Calculated properties

Calculations on Ga2IrLi (Fm-3m, cubic) (single-crystalline, (001) top surface, in-plane current with I ⟂ [110], specularity parameter p = 0 at all surfaces) with r2SCAN + a Boltzmann size-effect model (remark: not checked against measurements; its bulk resistivity comes from a calculation that missed its lab check) yield a 295 K resistivity of a square nanowire, 5 nm × 5 nm cross-section of 33.6 μΩ-cm, a 295 K resistivity of a square nanowire, 10 nm × 10 nm cross-section of 25.3 μΩ-cm and a 295 K resistivity of a square nanowire, 20 nm × 20 nm cross-section of 21.2 μΩ-cm. With r2SCAN + a Boltzmann size-effect model, we obtain for RuLu (Pm-3m, cubic) (monocrystalline with (111) top facet, current flow along [10-1], zero surface specularity) (remark: not checked against measurements; its bulk resistivity comes from a calculation that missed its lab check) a 295 K resistivity of a square nanowire, 5 nm × 5 nm cross-section of 22.4 μΩ-cm, a 295 K resistivity of a square nanowire, 10 nm × 10 nm cross-section of 14.7 μΩ-cm and a 295 K resistivity of a square nanowire, 20 nm × 20 nm cross-section of 10.8 μΩ-cm. Calculations on Pd2B (Pnnm, orthorhombic) (grain-boundary-free, perfectly rough surfaces (p = 0), orientationally averaged) with r2SCAN + spin-orbit coupling + a Boltzmann size-effect model (remark: not checked against measurements; its bulk resistivity comes from a calculation that missed its lab check) yield a 295 K resistivity of a square nanowire, 5 nm × 5 nm cross-section of 44.5 μΩ-cm, a 295 K resistivity of a square nanowire, 10 nm × 10 nm cross-section of 28.9 μΩ-cm, a 295 K resistivity of a square nanowire, 20 nm × 20 nm cross-section of 21.0 μΩ-cm and a 295 K resistivity of a square nanowire, 50 nm × 50 nm cross-section of 16.4 μΩ-cm. With r2SCAN + a Boltzmann size-effect model, we obtain for B19 CdAu (monocrystalline with (011) top facet, current flow along [100], zero surface specularity) (remark: not checked against measurements; its bulk resistivity comes from a calculation that missed its lab check) a 295 K resistivity of a square nanowire, 5 nm × 5 nm cross-section of 26.0 μΩ-cm, a 295 K resistivity of a square nanowire, 10 nm × 10 nm cross-section of 16.1 μΩ-cm and a 295 K resistivity of a square nanowire, 20 nm × 20 nm cross-section of 11.2 μΩ-cm. Calculations on C14 Laves phase Cu3Mg2Si (monocrystalline with (11-20) top facet, current flow along [0001], zero surface specularity) with r2SCAN + a Boltzmann size-effect model (remark: not checked against measurements; its bulk resistivity comes from a calculation that missed its lab check) yield a 295 K resistivity of a square nanowire, 5 nm × 5 nm cross-section of 16.9 μΩ-cm, a 295 K resistivity of a square nanowire, 10 nm × 10 nm cross-section of 10.7 μΩ-cm and a 295 K resistivity of a square nanowire, 20 nm × 20 nm cross-section of 7.52 μΩ-cm. Calculations on Au2YSi2 (I4/mmm, tetragonal) (single-crystalline, (110) top surface, in-plane current with I ⟂ [1-11], specularity parameter p = 0 at all surfaces) with r2SCAN + a Boltzmann size-effect model (remark: not checked against measurements; its bulk resistivity comes from a calculation that missed its lab check) yield a 295 K resistivity of a square nanowire, 5 nm × 5 nm cross-section of 54.8 μΩ-cm, a 295 K resistivity of a square nanowire, 10 nm × 10 nm cross-section of 36.3 μΩ-cm and a 295 K resistivity of a square nanowire, 20 nm × 20 nm cross-section of 26.9 μΩ-cm. Calculations on CrB-type YSi (Cmcm) ((110) top surface, current along [001], single crystal with fully diffuse surfaces) with r2SCAN + a Boltzmann size-effect model (remark: not checked against measurements; its bulk resistivity comes from a calculation that missed its lab check) yield a 295 K resistivity of a square nanowire, 5 nm × 5 nm cross-section of 20.3 μΩ-cm, a 295 K resistivity of a square nanowire, 10 nm × 10 nm cross-section of 16.1 μΩ-cm and a 295 K resistivity of a square nanowire, 20 nm × 20 nm cross-section of 13.8 μΩ-cm. With r2SCAN + a Boltzmann size-effect model, we obtain for MnP-type NiSi (Pnma, orthorhombic) (single-crystalline, (010) top surface, in-plane current with I ⟂ [100], specularity parameter p = 0 at all surfaces) (remark: not checked against measurements; its bulk resistivity comes from a calculation that missed its lab check) a 295 K resistivity of a square nanowire, 5 nm × 5 nm cross-section of 25.7 μΩ-cm, a 295 K resistivity of a square nanowire, 10 nm × 10 nm cross-section of 18.3 μΩ-cm and a 295 K resistivity of a square nanowire, 20 nm × 20 nm cross-section of 14.1 μΩ-cm. With r2SCAN + spin-orbit coupling + a Boltzmann size-effect model, we obtain for L12 ScPd3 (Pm-3m) (averaged over orientations, single crystal with fully diffuse surfaces) (remark: not checked against measurements; its bulk resistivity comes from a calculation that missed its lab check) a 295 K resistivity of a square nanowire, 5 nm × 5 nm cross-section of 40.1 μΩ-cm, a 295 K resistivity of a square nanowire, 10 nm × 10 nm cross-section of 26.5 μΩ-cm, a 295 K resistivity of a square nanowire, 20 nm × 20 nm cross-section of 19.3 μΩ-cm and a 295 K resistivity of a square nanowire, 50 nm × 50 nm cross-section of 14.7 μΩ-cm. Calculations on half-Heusler ZnNiSb (single-crystalline, (110) top surface, in-plane current with I ⟂ [1-10], specularity parameter p = 0 at all surfaces) with r2SCAN + a Boltzmann size-effect model (remark: not checked against measurements; its bulk resistivity comes from a calculation that missed its lab check) yield a 295 K resistivity of a square nanowire, 5 nm × 5 nm cross-section of 24.1 μΩ-cm, a 295 K resistivity of a square nanowire, 10 nm × 10 nm cross-section of 16.2 μΩ-cm and a 295 K resistivity of a square nanowire, 20 nm × 20 nm cross-section of 11.9 μΩ-cm. With r2SCAN + a Boltzmann size-effect model, we obtain for RhMg2 (I4/mmm, tetragonal) (single-crystalline, (111) top surface, in-plane current with I ⟂ [1-10], specularity parameter p = 0 at all surfaces) (remark: not checked against measurements; its bulk resistivity comes from a calculation that missed its lab check) a 295 K resistivity of a square nanowire, 5 nm × 5 nm cross-section of 23.7 μΩ-cm, a 295 K resistivity of a square nanowire, 10 nm × 10 nm cross-section of 14.2 μΩ-cm and a 295 K resistivity of a square nanowire, 20 nm × 20 nm cross-section of 9.35 μΩ-cm. With r2SCAN + a Boltzmann size-effect model, we obtain for Zn5Ca (P6/mmm, hexagonal) (single-crystalline, (10-11) top surface, in-plane current with I ⟂ [-12-10], specularity parameter p = 0 at all surfaces) (remark: not checked against measurements; its bulk resistivity comes from a calculation that missed its lab check) a 295 K resistivity of a square nanowire, 5 nm × 5 nm cross-section of 42.8 μΩ-cm, a 295 K resistivity of a square nanowire, 10 nm × 10 nm cross-section of 26.9 μΩ-cm and a 295 K resistivity of a square nanowire, 20 nm × 20 nm cross-section of 19.0 μΩ-cm. Calculations on ordered PtCd0.5Zn0.5 (P4/mmm, tetragonal) (grain-boundary-free, perfectly rough surfaces (p = 0), orientationally averaged) with r2SCAN + spin-orbit coupling + a Boltzmann size-effect model (remark: not checked against measurements; its bulk resistivity comes from a calculation that missed its lab check) yield a 295 K resistivity of a square nanowire, 5 nm × 5 nm cross-section of 27.3 μΩ-cm, a 295 K resistivity of a square nanowire, 10 nm × 10 nm cross-section of 15.8 μΩ-cm, a 295 K resistivity of a square nanowire, 20 nm × 20 nm cross-section of 9.88 μΩ-cm and a 295 K resistivity of a square nanowire, 50 nm × 50 nm cross-section of 6.25 μΩ-cm. With r2SCAN + a Boltzmann size-effect model, we obtain for Al2Mg (I41/amd, tetragonal) (monocrystalline with (001) top facet, current flow along [100], zero surface specularity) (remark: not checked against measurements; its bulk resistivity comes from a calculation that missed its lab check) a 295 K resistivity of a square nanowire, 5 nm × 5 nm cross-section of 18.7 μΩ-cm, a 295 K resistivity of a square nanowire, 10 nm × 10 nm cross-section of 12.1 μΩ-cm and a 295 K resistivity of a square nanowire, 20 nm × 20 nm cross-section of 8.62 μΩ-cm. With r2SCAN + a Boltzmann size-effect model, we obtain for Ga (Cmcm, orthorhombic) (single-crystalline, (001) top surface, in-plane current with I ⟂ [100], specularity parameter p = 0 at all surfaces) (remark: not checked against measurements; the lattice has imaginary phonons at 295 K in one or more functionals) a 295 K resistivity of a square nanowire, 5 nm × 5 nm cross-section of 29.2 μΩ-cm, a 295 K resistivity of a square nanowire, 10 nm × 10 nm cross-section of 19.3 μΩ-cm and a 295 K resistivity of a square nanowire, 20 nm × 20 nm cross-section of 14.4 μΩ-cm. Calculations on CrB-type CaSi (single-crystalline, (001) top surface, in-plane current with I ⟂ [100], specularity parameter p = 0 at all surfaces) with r2SCAN + a Boltzmann size-effect model (remark: not checked against measurements; its bulk resistivity comes from a calculation that missed its lab check) yield a 295 K resistivity of a square nanowire, 5 nm × 5 nm cross-section of 181 μΩ-cm, a 295 K resistivity of a square nanowire, 10 nm × 10 nm cross-section of 123 μΩ-cm and a 295 K resistivity of a square nanowire, 20 nm × 20 nm cross-section of 93.2 μΩ-cm. Calculations on θ-TaN (single-crystalline, (10-11) top surface, in-plane current with I ⟂ [-12-10], specularity parameter p = 0 at all surfaces) with r2SCAN + a Boltzmann size-effect model (remark: not checked against measurements; its bulk resistivity comes from a calculation that missed its lab check) yield a 295 K resistivity of a square nanowire, 5 nm × 5 nm cross-section of 710 μΩ-cm, a 295 K resistivity of a square nanowire, 10 nm × 10 nm cross-section of 385 μΩ-cm and a 295 K resistivity of a square nanowire, 20 nm × 20 nm cross-section of 219 μΩ-cm. With PBEsol + a Boltzmann size-effect model, we obtain for L12 ZrAl3 (grain-boundary-free, perfectly rough surfaces (p = 0), orientationally averaged) (remark: not checked against measurements; its bulk resistivity comes from a calculation that missed its lab check) a 295 K resistivity of a square nanowire, 5 nm × 5 nm cross-section of 27.5 μΩ-cm, a 295 K resistivity of a square nanowire, 10 nm × 10 nm cross-section of 18.2 μΩ-cm, a 295 K resistivity of a square nanowire, 20 nm × 20 nm cross-section of 13.5 μΩ-cm and a 295 K resistivity of a square nanowire, 50 nm × 50 nm cross-section of 10.7 μΩ-cm. With r2SCAN + a Boltzmann size-effect model, we obtain for D019 Al3Y (P63/mmc) ((10-10) top surface, current along [0001], single crystal with fully diffuse surfaces) (remark: not checked against measurements; its bulk resistivity comes from a calculation that missed its lab check) a 295 K resistivity of a square nanowire, 5 nm × 5 nm cross-section of 19.0 μΩ-cm, a 295 K resistivity of a square nanowire, 10 nm × 10 nm cross-section of 14.5 μΩ-cm and a 295 K resistivity of a square nanowire, 20 nm × 20 nm cross-section of 12.0 μΩ-cm. Calculations on RhNb (Pmma, orthorhombic) (single-crystalline, (001) top surface, in-plane current with I ⟂ [010], specularity parameter p = 0 at all surfaces) with PBEsol + a Boltzmann size-effect model (remark: not checked against measurements; its bulk resistivity comes from a calculation that missed its lab check; the lattice has imaginary phonons at 295 K in one or more functionals) yield a 295 K resistivity of a square nanowire, 5 nm × 5 nm cross-section of 71.6 μΩ-cm, a 295 K resistivity of a square nanowire, 10 nm × 10 nm cross-section of 60.1 μΩ-cm and a 295 K resistivity of a square nanowire, 20 nm × 20 nm cross-section of 54.4 μΩ-cm. Calculations on Zr4Al3 (P6/mmm) ((0001) top surface, current in that plane and perpendicular to [11-20], single crystal with fully diffuse surfaces) with r2SCAN + a Boltzmann size-effect model (remark: not checked against measurements; its bulk resistivity comes from a calculation that missed its lab check) yield a 295 K resistivity of a square nanowire, 5 nm × 5 nm cross-section of 63.1 μΩ-cm, a 295 K resistivity of a square nanowire, 10 nm × 10 nm cross-section of 46.7 μΩ-cm and a 295 K resistivity of a square nanowire, 20 nm × 20 nm cross-section of 38.1 μΩ-cm. Calculations on Al3Os2 (I4/mmm, tetragonal) (grain-boundary-free, perfectly rough surfaces (p = 0), orientationally averaged) with PBEsol + a Boltzmann size-effect model (remark: not checked against measurements; its bulk resistivity comes from a calculation that missed its lab check) yield a 295 K resistivity of a square nanowire, 5 nm × 5 nm cross-section of 65.3 μΩ-cm, a 295 K resistivity of a square nanowire, 10 nm × 10 nm cross-section of 42.9 μΩ-cm, a 295 K resistivity of a square nanowire, 20 nm × 20 nm cross-section of 31.6 μΩ-cm and a 295 K resistivity of a square nanowire, 50 nm × 50 nm cross-section of 25.0 μΩ-cm. With RPBE + a Boltzmann size-effect model, we obtain for L10 AuCu (single-crystalline, (001) top surface, in-plane current with I ⟂ [100], specularity parameter p = 0 at all surfaces) (remark: not checked against measurements; its bulk resistivity comes from a calculation that missed its lab check; the lattice has imaginary phonons at 295 K in one or more functionals) a 295 K resistivity of a square nanowire, 5 nm × 5 nm cross-section of 17.2 μΩ-cm, a 295 K resistivity of a square nanowire, 10 nm × 10 nm cross-section of 10.8 μΩ-cm and a 295 K resistivity of a square nanowire, 20 nm × 20 nm cross-section of 7.30 μΩ-cm. Calculations on epsilon1-Cu3Ge (Pmmn) ((100) top surface, current in that plane and perpendicular to [001], single crystal with fully diffuse surfaces, with the a axis shorter than b) with r2SCAN + a Boltzmann size-effect model (remark: not checked against measurements; its bulk resistivity comes from a calculation that missed its lab check) yield a 295 K resistivity of a square nanowire, 5 nm × 5 nm cross-section of 24.0 μΩ-cm, a 295 K resistivity of a square nanowire, 10 nm × 10 nm cross-section of 15.8 μΩ-cm and a 295 K resistivity of a square nanowire, 20 nm × 20 nm cross-section of 11.6 μΩ-cm.